Relaxed structures from a DFT study of interstitial H in amorphous Sn-Zn oxide (Sn:Zn = 1:1)

They can include metastable forms and reference structures, such as a clean host or a free molecule. Learned potentials proposed many of the starting structures, and made any amorphous part.

A periodic cell (HO93Sn31Zn31, charge +1), relaxed in HSE06:
156
Lattice="12.3863 0 0 0 12.3863 0 0 0 12.3863" pbc="T T T"
Zn 10.267 1.599 0.012
O 6.676 1.207 0.195
O 1.668 11.389 0.409
Zn 0.157 0.214 0.562
Zn 3.051 0.96 0.562
O 1.77 4.95 0.566
Sn 7.996 7.708 0.572
O 8.822 5.881 0.712
Zn 1.828 7.172 0.79
O 8.452 9.788 0.774
O 9.028 0.328 0.856
Zn 7.52 4.42 0.897
O 6.032 8.533 0.876
O 6.092 5.788 1.08
Sn 0.714 3.287 1.209
Zn 3.496 4.059 1.237
O 10.828 8.166 1.333
O 11.695 1.879 1.518
Sn 10.338 10.177 1.453
O 11.199 4.922 1.692
Sn 4.713 7.22 1.803
Sn 2.979 10.452 1.833
O 2.697 2.405 1.892
O 3.937 12.161 1.937
Sn 7.686 1.346 2.033
O 3.022 8.399 1.991
O 6.877 11.57 2.003
O 11.506 11.651 1.959
O 8.186 3.266 2.24
Zn 6.766 9.597 2.437
O 3.737 5.532 2.455
O 0.981 6.86 2.51
O 7.824 7.945 2.67
Zn 9.82 4.12 2.843
Sn 11.404 6.75 2.769
Zn 10.873 0.771 3.018
O 6.054 1.547 3.18
O 1.061 3.811 3.219
O 9.636 10.024 3.342
O 1.721 10.568 3.344
O 4.983 10.035 3.366
Sn 5.319 12.063 3.394
Zn 1.981 5.527 3.501
O 8.93 0.769 3.56
O 9.664 6.033 3.669
O 5.256 7.354 3.715
Zn 1.563 8.581 3.663
Zn 2.856 2.023 3.777
O 10.685 2.675 3.955
O 12.001 8.395 3.982
Zn 8.443 11.332 4.085
Zn 4.748 5.432 4.16
H 7.156 4.659 4.463
Sn 8.112 7.167 4.499
O 3.821 0.347 4.614
O 4.215 3.319 4.617
O 12.033 5.528 4.563
Zn 1.094 11.888 4.571
O 6.707 5.508 4.679
Sn 12.302 3.446 4.815
O 6.717 11.639 4.81
O 1.088 1.604 4.864
Zn 9.037 2.166 4.941
Sn 10.836 9.641 4.948
O 11.494 11.697 4.869
Zn 5.878 2.327 4.98
O 2.908 8.408 4.985
Sn 4.857 8.818 5.053
O 3.008 5.579 5.23
O 7.545 3.246 5.414
O 9.859 7.947 5.531
O 6.943 8.531 5.486
Sn 10.692 6.046 5.941
O 9.244 10.666 5.911
O 8.712 5.931 6.162
O 10.748 3.926 6.269
Sn 3.462 3.934 6.369
O 4.599 10.368 6.402
Zn 2.732 7.165 6.451
Zn 7.276 12.37 6.523
O 1.091 3.564 6.554
O 1.796 11.932 6.55
Sn 3.976 12.334 6.565
O 5.697 1.104 6.66
O 9.177 1.081 6.66
Sn 10.621 11.95 6.724
Sn 7.326 4.703 6.845
O 3.211 1.947 6.945
Zn 7.833 9.553 6.897
O 11.636 10.017 6.893
Sn 1.262 1.485 7.012
O 4.537 7.816 7.038
O 11.673 1.256 7.107
O 5.438 4.053 7.124
O 12.063 6.311 7.355
O 2.041 8.818 7.695
Sn 10.257 2.644 7.751
O 2.78 5.087 7.813
Zn 1.022 10.517 7.791
O 7.47 11.211 8.007
O 8.477 3.659 8.101
Zn 5.743 2.309 8.172
Sn 3.959 9.521 8.201
Sn 0.767 4.827 8.288
O 7.159 6.086 8.377
Zn 5.404 6.892 8.493
Zn 10.325 9.502 8.468
O 3.801 11.64 8.462
O 8.543 8.663 8.635
Zn 0.623 7.843 8.679
O 10.341 11.498 8.659
O 11.753 3.433 8.891
O 1.409 1.229 9.027
Zn 8.616 0.185 9.2
O 5.617 8.821 9.3
O 9.631 1.856 9.485
O 4.373 2.509 9.489
Zn 3.493 4.239 9.559
O 1.158 6.289 9.572
O 11.471 8.502 9.578
Zn 7.263 10.169 9.641
Zn 3.246 0.789 9.659
Sn 8.361 6.975 9.749
O 6.941 1.906 9.753
O 4.674 5.702 9.791
O 0.842 10.84 9.773
O 1.651 3.812 9.935
O 3.284 9.191 10.082
Sn 8.379 3.341 10.152
O 9.305 5.243 10.248
Zn 11.381 11.44 10.347
Sn 0.387 2.298 10.44
O 8.513 11.428 10.696
O 6.855 7.13 11.148
O 11.586 0.792 11.183
Sn 5.485 2.185 11.225
Zn 1 5.327 11.214
O 6.852 4.031 11.333
O 9.292 7.909 11.316
Sn 4.963 8.89 11.344
Sn 1.913 10.086 11.252
O 6.207 10.445 11.307
O 4.125 0.734 11.385
Sn 5.453 5.57 11.556
Sn 11.341 8.268 11.555
O 11.704 6.348 11.711
O 11.975 3.709 11.765
O 11.109 10.226 11.936
O 9.307 3.235 11.98
O 4.457 3.798 12.007
O 0.996 8.461 11.96
Sn 10.374 4.98 12.123
O 4.128 7.109 12.149
O 1.417 1.882 12.151
O 3.649 9.989 12.381
Sn 7.507 11.558 12.365

A periodic cell (HO93Sn31Zn31, charge +1), relaxed in r2SCAN:
156
Lattice="12.3863 0 0 0 12.3863 0 0 0 12.3863" pbc="T T T"
Zn 10.279 1.612 0.028
O 6.713 1.206 0.188
O 1.684 11.397 0.395
Zn 3.031 0.954 0.548
Zn 0.165 0.208 0.553
O 1.794 4.934 0.57
Sn 7.993 7.678 0.588
O 8.842 5.848 0.748
O 9.063 0.28 0.837
Zn 7.552 4.392 0.782
Zn 1.835 7.171 0.764
O 8.448 9.766 0.758
O 6.027 8.532 0.871
O 6.12 5.76 1.066
Sn 0.717 3.28 1.224
Zn 3.522 4.049 1.29
O 10.813 8.153 1.311
Sn 10.345 10.182 1.429
O 11.694 1.858 1.546
O 11.22 4.894 1.701
Sn 4.705 7.197 1.794
Sn 3.006 10.449 1.827
O 2.693 2.39 1.887
O 3.943 12.185 1.91
Sn 7.676 1.203 2.032
O 3.011 8.39 1.985
O 6.875 11.557 1.99
O 11.553 11.627 1.953
O 8.091 3.322 2.38
O 3.788 5.503 2.519
O 1 6.84 2.486
Zn 6.757 9.562 2.473
O 7.844 7.934 2.689
Sn 11.414 6.762 2.763
Zn 9.896 4.177 2.94
Zn 10.937 0.716 3.07
O 6.056 1.577 3.153
H 7.574 3.494 3.201
O 1.099 3.807 3.24
O 9.635 10.042 3.318
O 4.962 10.059 3.344
O 1.734 10.569 3.341
Sn 5.285 12.086 3.4
O 8.957 0.738 3.542
Zn 2.01 5.538 3.522
Zn 1.584 8.572 3.638
O 9.66 6.025 3.696
O 5.306 7.412 3.667
Zn 2.826 2.041 3.779
O 10.682 2.67 3.955
O 12.026 8.411 3.955
Zn 8.415 11.287 4.091
Zn 4.83 5.519 4.258
O 12.065 5.548 4.543
O 3.784 0.35 4.615
O 4.189 3.29 4.605
Sn 8.043 7.135 4.568
Zn 1.13 11.892 4.56
Sn 12.315 3.45 4.829
O 6.713 11.687 4.798
O 11.503 11.745 4.834
O 1.083 1.594 4.864
Sn 10.844 9.659 4.922
Zn 9.06 2.107 4.956
Zn 5.859 2.347 4.994
O 2.917 8.409 4.967
O 6.593 5.733 5.054
Sn 4.872 8.829 5.054
O 3.023 5.6 5.24
O 7.568 3.223 5.26
O 9.862 7.986 5.515
O 6.957 8.666 5.452
Sn 10.735 6.098 5.939
O 9.245 10.698 5.894
O 10.792 3.954 6.265
O 8.802 5.962 6.27
Sn 3.474 3.929 6.368
Zn 2.708 7.176 6.444
O 4.609 10.382 6.401
Zn 7.292 0.014 6.515
O 1.787 11.917 6.548
O 1.125 3.569 6.559
Sn 3.979 12.341 6.58
O 5.704 1.108 6.653
O 9.166 1.082 6.67
Sn 7.303 4.715 6.689
Sn 10.636 11.966 6.72
Zn 7.838 9.598 6.893
O 11.646 10.036 6.876
Sn 1.263 1.479 7.018
O 3.217 1.929 6.977
O 4.535 7.809 7.02
O 11.665 1.289 7.106
O 5.438 3.979 7.117
O 12.155 6.362 7.324
Sn 10.241 2.685 7.742
O 2.038 8.813 7.669
O 2.807 5.093 7.829
Zn 1.023 10.514 7.786
O 8.407 3.616 8.037
O 7.463 11.243 8.006
Zn 5.776 2.307 8.176
Sn 3.968 9.51 8.196
Sn 0.792 4.846 8.294
O 7.14 6.033 8.38
Zn 5.403 6.85 8.444
Zn 10.323 9.514 8.458
O 3.792 11.629 8.485
O 8.534 8.685 8.619
Zn 0.636 7.856 8.664
O 10.331 11.507 8.654
O 11.749 3.463 8.892
O 1.403 1.204 9.038
Zn 8.584 0.212 9.199
O 5.636 8.795 9.277
O 9.654 1.875 9.506
O 4.38 2.487 9.492
Zn 3.501 4.211 9.546
O 11.444 8.458 9.54
O 1.178 6.314 9.593
Zn 7.279 10.142 9.606
Zn 3.235 0.772 9.667
Sn 8.339 6.957 9.711
O 6.956 1.832 9.752
O 4.64 5.707 9.778
O 0.817 10.82 9.756
O 1.656 3.813 9.954
Sn 8.359 3.331 10.123
O 3.279 9.139 10.071
O 9.305 5.201 10.252
Zn 11.349 11.437 10.341
Sn 0.372 2.291 10.431
O 8.56 11.399 10.664
O 6.831 7.12 11.145
O 11.567 0.778 11.192
Sn 5.475 2.154 11.228
Zn 1.058 5.344 11.225
Sn 1.924 10.086 11.235
O 6.818 4.006 11.288
O 9.286 7.861 11.303
Sn 4.982 8.857 11.325
O 6.207 10.443 11.255
O 4.124 0.685 11.387
Sn 5.417 5.552 11.547
Sn 11.341 8.246 11.53
O 11.732 6.322 11.714
O 11.939 3.666 11.774
O 11.105 10.216 11.905
O 4.44 3.769 12.033
O 0.995 8.459 11.951
O 1.41 1.866 12.143
O 9.213 3.228 12.087
Sn 10.382 4.961 12.121
O 4.086 7.075 12.161
Sn 7.528 11.504 12.324
O 3.672 9.98 12.365

A periodic cell (HO93Sn31Zn31, charge +1), relaxed in HSE06:
156
Lattice="12.3863 0 0 0 12.3863 0 0 0 12.3863" pbc="T T T"
Zn 10.272 1.627 0.006
O 6.689 1.214 0.191
O 1.671 11.376 0.4
Zn 0.161 0.211 0.545
Zn 3.046 0.96 0.555
O 1.778 4.934 0.577
Sn 7.994 7.689 0.583
O 8.836 5.865 0.726
O 9.035 0.323 0.828
Zn 7.552 4.409 0.774
Zn 1.809 7.184 0.798
O 8.466 9.772 0.766
O 6.039 8.524 0.866
O 6.106 5.763 1.058
Sn 0.725 3.275 1.218
Zn 3.519 4.058 1.271
O 10.846 8.154 1.325
Sn 10.357 10.158 1.444
O 11.693 1.877 1.527
O 11.207 4.926 1.694
Sn 4.71 7.202 1.785
Sn 2.985 10.448 1.822
O 2.685 2.401 1.886
O 11.516 11.643 1.935
O 3.934 12.166 1.926
Sn 7.651 1.208 2.025
O 3.021 8.395 1.976
O 6.874 11.561 1.981
O 8.079 3.318 2.367
O 3.793 5.516 2.506
O 0.996 6.844 2.524
Zn 6.749 9.555 2.471
O 7.845 7.93 2.684
Sn 11.413 6.764 2.78
Zn 9.895 4.193 2.934
Zn 10.901 0.749 3.023
O 6.049 1.558 3.156
H 7.566 3.491 3.184
O 1.071 3.805 3.233
O 9.651 10.037 3.329
O 1.728 10.565 3.335
O 4.977 10.057 3.359
Sn 5.288 12.072 3.403
O 8.942 0.758 3.527
Zn 2.023 5.514 3.513
O 9.655 6.048 3.673
O 5.298 7.425 3.656
Zn 1.582 8.578 3.658
Zn 2.824 2.032 3.781
O 10.677 2.684 3.95
O 12.016 8.405 3.978
Zn 8.447 11.31 4.096
Zn 4.833 5.541 4.255
O 12.031 5.529 4.548
O 3.797 0.335 4.618
O 4.178 3.276 4.612
Sn 8.05 7.13 4.558
Zn 1.106 11.877 4.574
Sn 12.308 3.441 4.828
O 6.725 11.684 4.782
O 1.069 1.595 4.866
Sn 10.835 9.644 4.942
O 11.495 11.711 4.856
Zn 9.058 2.111 4.961
Zn 5.853 2.336 4.998
O 6.606 5.738 5.044
O 2.939 8.406 4.968
Sn 4.883 8.834 5.056
O 3.038 5.586 5.245
O 7.559 3.219 5.266
O 9.863 7.967 5.526
O 6.958 8.646 5.452
Sn 10.733 6.08 5.95
O 9.25 10.686 5.905
O 8.809 5.933 6.232
O 10.792 3.928 6.268
Sn 3.482 3.916 6.366
Zn 2.74 7.176 6.441
O 4.602 10.379 6.403
Zn 7.267 12.368 6.519
O 1.11 3.557 6.553
O 1.785 11.925 6.552
Sn 3.967 12.335 6.575
O 5.69 1.09 6.661
O 9.181 1.075 6.671
Sn 7.309 4.713 6.678
Sn 10.634 11.954 6.727
Zn 7.848 9.571 6.901
O 11.64 10.027 6.886
Sn 1.257 1.48 7.016
O 3.205 1.923 6.962
O 4.546 7.826 7.035
O 11.667 1.266 7.117
O 5.446 3.979 7.098
O 12.138 6.324 7.331
Sn 10.246 2.67 7.743
O 2.048 8.814 7.686
O 2.798 5.054 7.821
Zn 1.026 10.51 7.793
O 8.421 3.626 8.03
O 7.477 11.226 8.01
Zn 5.775 2.311 8.171
Sn 3.967 9.513 8.199
Sn 0.791 4.819 8.289
O 7.166 6.05 8.361
Zn 5.426 6.863 8.458
Zn 10.328 9.503 8.466
O 3.788 11.625 8.47
O 8.543 8.666 8.635
Zn 0.638 7.829 8.67
O 10.342 11.501 8.658
O 11.759 3.441 8.887
O 1.405 1.221 9.033
Zn 8.611 0.202 9.202
O 5.623 8.81 9.297
O 9.639 1.889 9.498
O 4.386 2.496 9.489
Zn 3.501 4.218 9.549
O 1.175 6.281 9.577
O 11.471 8.48 9.558
Zn 7.271 10.151 9.62
Zn 3.245 0.782 9.656
Sn 8.342 6.953 9.723
O 6.953 1.87 9.758
O 4.656 5.706 9.78
O 0.838 10.828 9.773
O 1.654 3.804 9.956
Sn 8.36 3.352 10.11
O 3.286 9.172 10.077
O 9.308 5.214 10.244
Zn 11.376 11.434 10.346
Sn 0.38 2.293 10.434
O 8.536 11.409 10.676
O 6.852 7.114 11.145
O 11.571 0.791 11.179
Sn 5.481 2.171 11.22
Zn 1.025 5.323 11.22
Sn 1.919 10.073 11.244
O 6.83 4.027 11.279
O 9.29 7.867 11.309
Sn 4.971 8.877 11.332
O 6.213 10.437 11.287
O 4.125 0.721 11.385
Sn 5.433 5.566 11.54
Sn 11.337 8.249 11.533
O 11.715 6.33 11.7
O 11.944 3.677 11.773
O 0.992 8.452 11.948
O 11.104 10.205 11.92
O 4.464 3.784 12.026
O 1.403 1.865 12.148
O 9.224 3.253 12.06
Sn 10.381 4.972 12.122
O 4.121 7.099 12.147
Sn 7.532 11.508 12.338
O 3.66 9.983 12.37

A periodic cell (HO93Sn31Zn31, charge +1), relaxed in r2SCAN:
156
Lattice="12.3863 0 0 0 12.3863 0 0 0 12.3863" pbc="T T T"
Zn 10.291 1.585 0.014
O 6.75 1.16 0.141
O 1.683 11.393 0.419
Zn 0.169 0.202 0.573
Zn 3.031 0.963 0.57
O 1.789 4.948 0.575
Sn 7.992 7.678 0.595
O 8.823 5.844 0.742
O 9.096 0.244 0.833
Zn 1.831 7.158 0.775
O 8.437 9.763 0.772
Zn 7.52 4.388 0.894
O 6.021 8.542 0.882
O 6.104 5.779 1.094
Sn 0.709 3.285 1.226
Zn 3.505 4.068 1.312
O 10.787 8.155 1.324
Sn 10.33 10.199 1.442
O 11.7 1.848 1.538
O 11.191 4.881 1.716
Sn 4.699 7.212 1.797
Sn 3.013 10.456 1.849
O 2.697 2.4 1.908
O 3.931 12.2 1.945
Sn 7.747 1.305 1.974
O 3.009 8.399 2.003
O 6.896 11.571 2.021
O 11.563 11.62 1.987
O 8.107 3.271 2.323
O 3.754 5.539 2.53
O 0.975 6.854 2.492
Zn 6.768 9.581 2.47
O 7.832 7.929 2.693
Sn 11.386 6.743 2.766
Zn 9.77 4.137 2.881
O 6.019 1.624 2.969
Zn 10.913 0.733 3.059
O 1.08 3.814 3.236
O 9.603 10.045 3.325
O 4.986 10.093 3.377
O 1.746 10.571 3.37
Sn 5.323 12.14 3.396
O 8.947 0.749 3.534
Zn 1.968 5.545 3.526
Zn 1.553 8.578 3.646
O 9.641 6.005 3.707
O 5.319 7.428 3.679
Zn 2.856 2.017 3.79
O 10.669 2.666 3.95
O 11.995 8.405 3.964
Zn 8.393 11.32 4.063
Zn 6.133 3.083 4.191
Zn 4.748 5.625 4.29
Sn 8.004 7.09 4.547
Zn 1.065 11.906 4.528
O 3.841 0.378 4.65
O 4.237 3.324 4.568
O 12.056 5.555 4.556
Sn 12.288 3.456 4.814
O 11.477 11.726 4.843
O 6.717 11.791 4.825
O 1.09 1.585 4.852
Zn 9.031 2.137 4.922
Sn 10.803 9.642 4.93
O 6.585 5.571 4.962
O 2.913 8.385 4.957
Sn 4.858 8.845 5.056
O 2.985 5.59 5.256
O 7.484 3.055 5.497
O 9.825 7.971 5.53
O 6.932 8.612 5.479
Sn 10.698 6.086 5.934
O 9.216 10.699 5.901
H 5.672 1.606 6.093
O 8.747 5.94 6.239
O 10.758 3.949 6.263
Sn 3.497 3.912 6.357
O 4.592 10.363 6.423
Zn 7.396 0.011 6.523
O 1.102 3.562 6.543
Zn 2.683 7.179 6.455
O 1.751 11.909 6.548
Sn 3.875 12.27 6.586
O 9.177 1.075 6.659
Sn 7.28 4.696 6.737
Sn 10.634 11.954 6.725
O 5.693 1.014 6.862
O 3.22 1.915 6.94
Zn 7.833 9.568 6.9
O 11.625 10.017 6.884
Sn 1.25 1.494 7.012
O 4.514 7.788 7.033
O 11.66 1.279 7.104
O 5.409 3.998 7.186
O 12.109 6.346 7.338
Sn 10.228 2.672 7.744
O 2.019 8.8 7.676
O 2.797 5.054 7.825
Zn 0.995 10.497 7.808
O 7.454 11.227 8.015
O 8.419 3.637 8.079
Sn 3.949 9.479 8.222
Zn 5.786 2.408 8.279
Sn 0.777 4.835 8.287
O 7.124 6.038 8.385
Zn 5.38 6.839 8.469
Zn 10.308 9.503 8.469
O 3.751 11.602 8.499
O 8.525 8.669 8.625
Zn 0.603 7.839 8.669
O 10.334 11.496 8.661
O 11.743 3.446 8.891
O 1.412 1.212 9.029
Zn 8.597 0.186 9.22
O 5.623 8.784 9.288
O 9.641 1.848 9.495
O 4.346 2.481 9.538
Zn 3.481 4.215 9.559
O 1.175 6.304 9.584
O 11.443 8.476 9.566
Zn 7.275 10.134 9.619
Zn 3.228 0.759 9.695
Sn 8.332 6.951 9.727
O 6.946 1.853 9.774
O 4.644 5.685 9.802
O 0.824 10.822 9.773
O 1.643 3.813 9.956
O 3.265 9.119 10.094
Sn 8.371 3.326 10.153
O 9.302 5.212 10.26
Zn 11.351 11.423 10.35
Sn 0.378 2.288 10.437
O 8.557 11.372 10.676
O 11.59 0.765 11.189
Zn 1.034 5.341 11.225
O 6.822 7.118 11.156
Sn 5.471 2.147 11.265
O 6.834 4 11.343
O 9.275 7.875 11.309
Sn 4.978 8.854 11.341
Sn 1.918 10.079 11.259
O 6.201 10.437 11.264
O 4.124 0.669 11.412
Sn 5.428 5.538 11.571
Sn 11.328 8.248 11.556
O 11.718 6.323 11.725
O 11.961 3.681 11.778
O 11.107 10.222 11.927
O 9.272 3.198 12.03
O 0.986 8.454 11.971
O 4.448 3.761 12.075
Sn 10.373 4.953 12.133
O 1.422 1.873 12.151
O 4.086 7.074 12.168
Sn 7.522 11.504 12.339
O 3.671 9.984 12.381

A periodic cell (HO93Sn31Zn31, charge +1), relaxed in HSE06:
156
Lattice="12.3863 0 0 0 12.3863 0 0 0 12.3863" pbc="T T T"
O 3.66 9.989 -0.001
O 6.722 1.162 0.146
O 1.669 11.37 0.422
Zn 0.163 0.201 0.564
Zn 3.046 0.969 0.576
O 1.774 4.947 0.58
Sn 7.991 7.688 0.591
O 8.818 5.861 0.72
O 9.068 0.291 0.822
Zn 1.802 7.17 0.809
O 8.455 9.766 0.78
Zn 7.519 4.405 0.879
O 6.032 8.533 0.878
O 6.09 5.782 1.084
Sn 0.718 3.278 1.217
Zn 3.503 4.077 1.291
O 10.821 8.152 1.338
O 11.702 1.864 1.518
Sn 10.343 10.168 1.458
O 11.176 4.914 1.708
Sn 4.702 7.216 1.785
Sn 2.992 10.457 1.842
O 2.69 2.41 1.907
Sn 7.728 1.319 1.964
O 3.017 8.405 1.992
O 6.897 11.569 2.014
O 11.525 11.632 1.969
O 3.923 12.181 1.963
O 8.108 3.27 2.291
O 3.761 5.549 2.519
O 0.972 6.855 2.53
Zn 6.76 9.571 2.467
O 7.833 7.921 2.692
Sn 11.386 6.742 2.785
Zn 9.765 4.15 2.872
Zn 10.878 0.764 3.008
O 6.019 1.606 2.974
O 1.053 3.812 3.227
O 9.618 10.038 3.336
O 5.002 10.093 3.394
O 1.739 10.568 3.362
Sn 5.332 12.125 3.397
O 8.934 0.769 3.518
Zn 1.984 5.52 3.519
O 9.639 6.024 3.695
O 5.308 7.446 3.663
Zn 1.551 8.584 3.664
Zn 2.856 2.006 3.792
O 10.667 2.679 3.943
O 11.986 8.4 3.984
Zn 8.423 11.341 4.065
Zn 6.119 3.051 4.21
Zn 4.753 5.651 4.289
Sn 8.014 7.092 4.545
Zn 1.042 11.892 4.54
O 4.23 3.316 4.573
O 12.028 5.536 4.562
O 3.862 0.367 4.655
Sn 12.28 3.448 4.811
O 6.731 11.793 4.813
O 1.079 1.584 4.851
Zn 9.037 2.135 4.929
Sn 10.796 9.629 4.948
O 11.47 11.69 4.866
O 6.588 5.606 4.98
O 2.934 8.385 4.957
Sn 4.869 8.851 5.056
O 3.002 5.576 5.266
O 7.494 3.08 5.484
O 9.829 7.954 5.539
O 6.932 8.6 5.477
Sn 10.696 6.067 5.942
O 9.221 10.688 5.911
H 5.642 1.578 6.101
O 8.758 5.922 6.218
O 10.753 3.923 6.263
Sn 3.514 3.9 6.356
O 4.579 10.357 6.425
O 1.079 3.548 6.537
Zn 2.711 7.184 6.451
Zn 7.381 12.376 6.528
O 1.749 11.916 6.551
Sn 3.86 12.258 6.581
O 9.184 1.065 6.66
Sn 7.288 4.704 6.732
Sn 10.63 11.941 6.732
O 5.676 0.996 6.87
O 3.208 1.91 6.919
Zn 7.838 9.549 6.909
O 11.619 10.008 6.895
Sn 1.242 1.496 7.007
O 11.659 1.258 7.111
O 4.521 7.804 7.051
O 5.422 3.993 7.166
O 12.093 6.307 7.342
Sn 10.233 2.66 7.744
O 2.025 8.8 7.691
O 2.788 5.004 7.819
Zn 0.996 10.492 7.816
O 7.467 11.215 8.02
O 8.428 3.644 8.072
Sn 3.945 9.48 8.226
Zn 5.79 2.408 8.274
Sn 0.776 4.806 8.281
O 7.146 6.053 8.373
Zn 5.402 6.854 8.485
Zn 10.311 9.492 8.476
O 3.744 11.596 8.485
O 8.532 8.653 8.641
Zn 0.599 7.81 8.67
O 10.345 11.49 8.666
O 11.751 3.426 8.886
O 1.413 1.23 9.02
Zn 8.626 0.175 9.226
O 5.609 8.801 9.308
O 9.626 1.863 9.486
O 4.356 2.488 9.534
Zn 3.48 4.217 9.563
O 1.173 6.272 9.564
O 11.467 8.496 9.582
Zn 7.266 10.146 9.635
Zn 3.237 0.769 9.682
Sn 8.335 6.949 9.739
O 6.945 1.89 9.784
O 4.655 5.684 9.804
O 0.844 10.829 9.79
O 1.639 3.805 9.96
Sn 8.373 3.349 10.14
O 3.27 9.147 10.1
O 9.306 5.227 10.25
Sn 0.385 2.289 10.44
Zn 11.377 11.418 10.356
O 8.535 11.383 10.691
O 11.594 0.778 11.176
Zn 1.006 5.324 11.218
O 6.841 7.115 11.155
Sn 5.478 2.162 11.256
O 6.845 4.024 11.33
O 9.279 7.879 11.317
Sn 4.968 8.874 11.349
Sn 1.912 10.064 11.267
O 6.206 10.433 11.297
O 4.123 0.704 11.409
Sn 5.444 5.553 11.562
Sn 11.324 8.249 11.557
O 11.703 6.33 11.707
O 11.964 3.688 11.78
O 11.106 10.209 11.941
O 9.284 3.224 11.999
O 0.982 8.446 11.968
O 4.474 3.774 12.068
Sn 10.372 4.965 12.134
O 1.416 1.87 12.155
O 4.119 7.096 12.153
Zn 10.286 1.604 12.378
Sn 7.524 11.511 12.356

A periodic cell (HO93Sn31Zn31, charge -1), relaxed in r2SCAN:
156
Lattice="12.3863 0 0 0 12.3863 0 0 0 12.3863" pbc="T T T"
Zn 10.306 1.586 0.086
O 6.716 1.164 0.177
O 1.675 11.403 0.412
Zn 3.072 0.936 0.537
O 1.78 5.037 0.535
Zn 0.183 0.219 0.588
Sn 7.874 7.578 0.617
Zn 1.798 7.085 0.746
O 8.734 5.745 0.773
O 8.398 9.748 0.783
O 9.079 0.241 0.863
O 5.973 8.61 0.887
O 6.173 5.999 1.021
Zn 7.279 4.336 1.126
Sn 0.905 3.3 1.174
O 10.825 8.178 1.347
Sn 10.284 10.207 1.438
O 11.833 1.874 1.538
Zn 4.184 3.768 1.534
H 5.817 3.453 1.664
O 11.192 4.941 1.73
Sn 4.657 7.249 1.787
O 2.809 2.413 1.873
Sn 3.009 10.449 1.851
O 3.945 12.185 1.926
Sn 7.715 1.301 2.033
O 2.964 8.394 1.981
O 6.876 11.558 2.026
O 11.527 11.633 1.969
O 8.345 3.176 2.228
O 3.85 5.476 2.471
O 1.003 6.847 2.523
Zn 6.793 9.585 2.458
O 7.811 7.912 2.714
Sn 11.411 6.751 2.773
Zn 9.833 4.148 2.897
Zn 10.939 0.756 3.053
O 6.1 1.516 3.224
O 1.155 3.777 3.227
O 9.61 10.031 3.338
O 4.923 10.053 3.346
O 1.715 10.558 3.349
Zn 2.075 5.497 3.426
Sn 5.309 12.067 3.421
O 8.968 0.714 3.567
Zn 1.562 8.552 3.646
O 5.262 7.424 3.674
Zn 2.825 2.016 3.783
O 9.667 6.018 3.761
O 10.719 2.636 3.948
O 12.007 8.384 4.003
Zn 8.4 11.306 4.098
Zn 4.846 5.529 4.24
O 12.081 5.526 4.543
O 3.766 0.319 4.614
O 4.183 3.269 4.61
Sn 8.027 7.134 4.598
Zn 1.125 11.879 4.578
Sn 12.327 3.451 4.796
O 1.09 1.581 4.861
Zn 9.03 2.173 4.878
Sn 10.824 9.651 4.939
O 6.692 11.611 4.856
O 11.51 11.708 4.86
Zn 5.895 2.408 4.954
O 2.881 8.399 4.994
O 6.587 5.723 5.069
Sn 4.838 8.832 5.064
O 3.038 5.586 5.196
O 7.562 3.166 5.475
O 9.829 7.991 5.536
O 6.921 8.651 5.486
Sn 10.705 6.076 5.899
O 9.233 10.694 5.913
O 10.773 3.945 6.242
O 8.783 5.976 6.311
Sn 3.464 3.945 6.367
O 4.563 10.383 6.407
Zn 7.311 0.078 6.507
O 1.111 3.567 6.547
Zn 2.698 7.128 6.455
O 9.165 1.083 6.633
O 1.769 11.917 6.565
Sn 3.976 12.355 6.584
O 5.687 1.117 6.654
Sn 7.282 4.737 6.743
Sn 10.62 11.969 6.725
Zn 7.792 9.639 6.894
O 11.623 10.018 6.906
Sn 1.249 1.482 7.023
O 3.199 1.941 6.975
O 4.501 7.819 7.023
O 11.656 1.286 7.103
O 5.399 4.02 7.149
O 12.109 6.365 7.306
Sn 10.205 2.683 7.718
O 1.994 8.816 7.69
O 2.762 5.158 7.788
Zn 0.991 10.523 7.808
O 7.437 11.277 8.008
O 8.422 3.671 8.087
Zn 5.759 2.322 8.17
Sn 3.917 9.523 8.199
Sn 0.755 4.854 8.273
O 7.117 6.069 8.393
Zn 5.392 6.897 8.449
Zn 10.293 9.519 8.468
O 3.77 11.647 8.491
O 8.499 8.707 8.64
Zn 0.564 7.86 8.662
O 10.319 11.507 8.663
O 11.717 3.463 8.877
O 1.388 1.199 9.043
Zn 8.559 0.213 9.211
O 5.598 8.845 9.257
O 9.632 1.845 9.457
O 4.365 2.505 9.479
Zn 3.48 4.237 9.588
O 1.109 6.317 9.586
O 11.377 8.443 9.573
Zn 7.257 10.167 9.614
Zn 3.239 0.809 9.676
O 6.942 1.862 9.747
Sn 8.331 6.974 9.732
O 4.617 5.742 9.752
O 0.779 10.805 9.782
O 1.635 3.816 9.893
Sn 8.363 3.336 10.146
O 3.249 9.157 10.083
O 9.268 5.231 10.275
Sn 0.358 2.307 10.431
Zn 11.312 11.445 10.363
O 8.542 11.4 10.68
O 6.769 7.172 11.1
O 11.593 0.778 11.214
Sn 5.485 2.22 11.239
Zn 0.969 5.341 11.212
O 6.803 4.008 11.338
Sn 4.967 8.882 11.324
Sn 1.883 10.066 11.264
O 6.178 10.474 11.252
O 4.165 0.712 11.378
O 9.223 7.851 11.37
Sn 5.396 5.573 11.528
Sn 11.282 8.239 11.575
O 11.64 6.314 11.715
O 11.993 3.701 11.785
O 4.319 3.846 11.916
O 11.068 10.22 11.92
O 9.322 3.155 11.951
O 0.953 8.44 11.972
O 1.497 1.889 12.092
O 4.074 7.112 12.136
Sn 10.325 4.927 12.177
Sn 7.504 11.522 12.35
O 3.643 9.991 12.373
